reaction N2H4* → 2 NH2* on Ru(0001) precovered with 1.3 (EtCp) per nm², surface cell area 1.59 nm² / r2SCAN+rVV10//rev-vdW-DF2 (remark: the same calculation in rev-vdW-DF2 missed its lab check on clean surfaces' barriers; the clean surface's cell may differ in width) / TS energy shift, covered minus clean surface, gas-referenced: 0.31 eV
the reaction AlH3(N(CH3)3)* → AlH3* + N(CH3)3* on Mo(110) precovered with 10.7 F per nm², 1.12 nm² cell / optB88-vdW//rev-vdW-DF2 (remark: the same calculation in rev-vdW-DF2 missed its lab check on clean surfaces' barriers; the layer has a lower arrangement that the search missed; the barrier may be too high, as the path starts above the reactants' lowest state; the layer rearranges into a higher form than its reference, and a lower one may exist; the clean surface was searched harder than the layer; only an estimate, as no saddle converged) / TS energy shift, covered minus clean surface, gas-referenced: 0.65 eV